Simulation summary

CdFeC2O6 in R-3, B substituting for C, 1 in 8; DFT (r2SCAN); calculated gap between filled and empty levels: 0.000 eV
VMo3 in Fm-3m, Ti substituting for V, 1 in 8; DFT (r2SCAN); substitution energy: -0.06 eV
Ga3FeSc4(110) slab in P4/mmm, 6.8 Å thin film; DFT (PBEsol); calculated band gap: 0.00 eV
CuIr4 in I4/m, Ag_Ir, doped with 25% silver; WC; density of states within about 0.4 eV of the Fermi level: 0.991 states/eV per atom
CoBa2N2(010) slab in C2/m, 5.6 Å thin film; DFT (r2SCAN); density of states within about 0.2 eV of the Fermi level: 0.203 states/eV per atom; spin polarisation near the Fermi level: -18.25 %; largest spin moment on one atom: 1.187 μB
AgRh2Ba4 in I-42d, Au_Ag, 1/4 substitution; DFT (r2SCAN); density of states within about 0.4 eV of the Fermi level: 0.487 states/eV per atom
pyrite-type magnesium peroxide, Be_Mg, 1/16 substitution; DFT (r2SCAN); substitution energy: 1.69 eV
Al2Ga6N3As5 in P1, P_N (site 2 of 3), 1/6 substitution; DFT (PBEsol); substitution energy: 0.25 eV
In5TaTi6 in Cmmm; DFT (PBEsol); density of states within about 0.4 eV of the Fermi level: 0.910 states/eV per atom
Ru2YGe2 in I4/mmm; DFT (r2SCAN); lattice constant a: 4.242 Å; lattice constant c: 9.803 Å; density: 8.213 g/cm³; mean distance to the nearest neighbour: 2.584 Å; shortest distance between two atoms: 2.419 Å [measured: a = 4.225, c = 9.837 Å (CeAl2Ga2 type)]
AgPdSr2(010) slab in P21/m, 6.9 Å thin film; DFT (r2SCAN); mean distance to the nearest neighbour: 2.969 Å; distance between the film's outermost nuclei: 4.612 Å; shortest distance between two atoms: 2.729 Å
BaCu2GeSe4 in P3121; DFT (PBEsol); formation energy: -0.72 eV/atom
W2SeTe3 in Cm, nanosheet, N = 4 layers; rVV10 (remark: doubtful); ionization potential: 4.11 eV
Ni3Ta2Ge(10-10) slab in P63/mmc, 8.4 Å thin film; hybrid DFT (HSE06) (remark: doubtful: it includes the strain energy of another functional's geometry); surface energy: 2.63 J/m2
LaPTe in Pnma, (010) surface, 10.1 Å film; optPBE-vdW (remark: doubtful: it includes the strain energy of another functional's geometry); surface energy: 0.88 J/m2
MnCaSb2(100) slab in P4/nmm, 8.6 Å thin film; HISS (remark: not the ground state); magnetic moment: 1.07 μB/atom
Ru5V in P1; DFT (PBEsol); density of states within about 0.4 eV of the Fermi level: 0.913 states/eV per atom
MoTi4Zr2N7 in P-1, neutral V_N (next to 2 Mo and 4 Ti), 42-atom host supercell; r²SCAN+D3(BJ); density of states within about 0.4 eV of the Fermi level: 0.345 states/eV per atom
AsP3 in Pm, nanosheet, N = 3 layers; HSE06+D3(BJ) (remark: doubtful); electron affinity: 3.94 eV
SnZrMoHfSe8 in P-1; PET-OMat-S (machine-learned potential) (remark: doubtful: it includes the strain energy of another functional's geometry); formation energy: -0.79 eV/atom
Y8GaP3Se4 in R-3m, Cl substituting for Se (site 2 of 2), 1 in 8; PET-MAD-S 1.6 (machine-learned potential); substitution energy: 0.50 eV
PtCs4O4(010) slab in C2/m, 13.2 Å thin film; hybrid DFT (HSE06) (remark: doubtful: it includes the strain energy of another functional's geometry); surface energy: 0.42 J/m2
Pd8TaIn7 in Fd-3m, far pair; DFT (PBEsol); density of states within about 0.4 eV of the Fermi level: 0.507 states/eV per atom
Bi2Zn2Ba(100) slab in I4/mmm, 7.5 Å thin film; SOGGA; work function: 3.48 eV